First-principles data

NaLi$_{2}$MoF$_{6}$ (space group R$\bar{3}$, #148) (ε = +3% along [0001], all other strain components zero) was studied in LC-ωPBE, where its theoretical E$_{g}$ equals 10.55 eV.

Within r2SCAN, GaAlS$_{3}$ (space group Cc, #9) (uniaxial [001] strain of +0.5%) is found to have a theoretical E$_{g}$ of 2.74 eV.

Cd$_{3}$Sc$_{3}$As$_{3}$Se$_{2}$S (space group Cm, #8) was studied in PBEsol (remark: doubtful: it relaxed to a cell whose proportions differ from the given one's by over 8%), where its theoretical E$_{g}$ equals 1.39 eV.

Within r2SCAN, CaSnPbTe3 (space group Imm2) is found to have a theoretical E$_{g}$ of 1.11 eV.